## hcp Tm (P63/mmc)
LDA results
remark: doubtful: the result may have an error that comes from the set-up or the analysis
electronic DOS in a window of about ±0.2 eV centered on the Fermi energy: 10.41 states/eV per atom
Fermi-surface average of v_F: 0.353 10⁵ m/s
near-E_F spin polarization: -91.65 %

## V2CoS2Se2 (Cm, monoclinic), +1% biaxial strain in the (001) plane
LDA results
electronic DOS in a window of about ±0.2 eV centered on the Fermi energy: 0.685 states/eV per atom
elastic strain energy: 2.243 meV per atom
half-trace of the in-plane stress tensor (compression negative): 2.479 GPa

## NiMgH2 (P4/mmm, tetragonal), +3% biaxial strain in the (001) plane, other dimensions held
r2SCAN+rVV10 results
electronic DOS in a window of about ±0.2 eV centered on the Fermi energy: 0.176 states/eV per atom
Fermi-surface average of v_F: 7.882 10⁵ m/s

## Al3Cu2Ag (P4/mmm, tetragonal)
PBE results
electronic DOS in a window of about ±0.2 eV centered on the Fermi energy: 0.321 states/eV per atom